PET-MAD-S 1.6 (machine-learned potential) predicts that AlNb$_{4}$ (I4/m, tetragonal) has a Hill-averaged shear modulus G$_{H}$ of 40.53 GPa, a VRH Young's modulus of 110.6 GPa, an elastic stiffness coefficient c$_{11}$ of 190.9 GPa, an elastic stiffness coefficient c$_{12}$ of 99.25 GPa, an elastic stiffness coefficient c$_{13}$ of 115.9 GPa and an elastic stiffness coefficient c$_{33}$ of 180.2 GPa.

PET-MAD-S 1.6 (machine-learned potential) gives Au$_{3}$VSe$_{4}$ (P$\bar{4}$3m, cubic) a Hill-averaged shear modulus G$_{H}$ of 12.07 GPa, a VRH Young's modulus of 31.70 GPa, an elastic stiffness coefficient c$_{11}$ of 49.78 GPa, an elastic stiffness coefficient c$_{12}$ of 17.43 GPa, an elastic stiffness coefficient c$_{44}$ of 9.91 GPa and a Poisson's ratio (Hill) of 0.313.

PET-OMAD-S (machine-learned potential) predicts that AuInS2 (R-3m) has a Hill-averaged shear modulus G$_{H}$ of 15.22 GPa, a VRH Young's modulus of 42.29 GPa, an elastic stiffness coefficient c$_{11}$ of 71.03 GPa, an elastic stiffness coefficient c$_{12}$ of 35.73 GPa, an elastic stiffness coefficient c$_{13}$ of 52.30 GPa and an elastic stiffness coefficient c$_{33}$ of 241.4 GPa.

PET-OMat-S (machine-learned potential) predicts that Ti3CuZn2 (P4mm) has a Hill-averaged shear modulus G$_{H}$ of 39.41 GPa, a VRH Young's modulus of 104.9 GPa, an elastic stiffness coefficient c$_{11}$ of 136.1 GPa, an elastic stiffness coefficient c$_{12}$ of 69.01 GPa, an elastic stiffness coefficient c$_{13}$ of 99.54 GPa and an elastic stiffness coefficient c$_{33}$ of 127.5 GPa.

PBEsol gives MnCr$_{2}$Se$_{4}$ (P$\bar{1}$, triclinic) a Hill-averaged shear modulus G$_{H}$ of 35.93 GPa, a VRH Young's modulus of 89.01 GPa, a highest spin moment of any atom of 3.885 Bohr magnetons, a Poisson's ratio (Hill) of 0.239, a v$_{L}$ (polycrystal) of 4.144 km s⁻¹ and an aggregate shear-wave velocity V$_{S}$ of 2.428 km s⁻¹.

SevenNet-l3i5 (machine-learned potential) predicts that ZrRuAuZn (Pmmm, orthorhombic) has a Hill-averaged shear modulus G$_{H}$ of 35.65 GPa, a VRH Young's modulus of 99.48 GPa, a Poisson's ratio (Hill) of 0.395, a v$_{L}$ (polycrystal) of 4.292 km s⁻¹, an aggregate shear-wave velocity V$_{S}$ of 1.788 km s⁻¹ and a Debye temperature from elastic constants of 234.5 K.

GAM predicts that Cs$_{2}$Zn$_{2}$AsSb (P$\bar{6}$m2, hexagonal) has a Hill-averaged shear modulus G$_{H}$ of 13.32 GPa, a VRH Young's modulus of 32.79 GPa, an elastic stiffness coefficient c$_{11}$ of 48.97 GPa, an elastic stiffness coefficient c$_{12}$ of 15.99 GPa, an elastic stiffness coefficient c$_{13}$ of 6.08 GPa and an elastic stiffness coefficient c$_{33}$ of 34.11 GPa.

MACE-MPA-0 (machine-learned potential) predicts that Zr$_{3}$CuPtNiAl$_{3}$ (P$\bar{6}$, hexagonal) has a Hill-averaged shear modulus G$_{H}$ of 49.23 GPa, a VRH Young's modulus of 131.1 GPa, an elastic stiffness coefficient c$_{11}$ of 189.1 GPa, an elastic stiffness coefficient c$_{12}$ of 86.06 GPa, an elastic stiffness coefficient c$_{13}$ of 116.5 GPa and an elastic stiffness coefficient c$_{33}$ of 154.2 GPa.